[HSE06 + SOC] La3ONS2 in C2/m, electrons: peak τ-scaled power factor σS²/τ at 300 K = 6.5 ×10¹⁰ W/(m K² s), peak τ-scaled power factor σS²/τ at 600 K = 16 ×10¹⁰ W/(m K² s), peak τ-scaled power factor σS²/τ at 900 K = 26 ×10¹⁰ W/(m K² s)
[HSE06 + SOC] Zr2N2Se in P63/mmc, electrons: peak τ-scaled power factor σS²/τ at 300 K = 5.8 ×10¹⁰ W/(m K² s), peak τ-scaled power factor σS²/τ at 600 K = 15 ×10¹⁰ W/(m K² s), peak τ-scaled power factor σS²/τ at 900 K = 28 ×10¹⁰ W/(m K² s)